Simulation summary

| Formula | Symmetry | Method | Reflectivity at 450 nm [%] | Reflectivity at 550 nm [%] | Reflectivity at 633 nm [%] | Reflectivity at 650 nm [%] |
|---|---|---|---|---|---|---|
| In$_{4}$CuPt$_{2}$ | R$\bar{3}$m | r2SCAN | 52 | 66 | 70 | 71 |
| SnPd$_{4}$Sc | C2/m | r2SCAN | 46 | 45 | 48 | 49 |
| Pt$_{2}$MgSc$_{2}$La | P$\bar{3}$m1 | r2SCAN | 43 | 56 | 54 | 55 |
| Mo$_{3}$RbS$_{3}$ | P6$_{3}$/m | r2SCAN | 43 | 35 | 33 | 33 |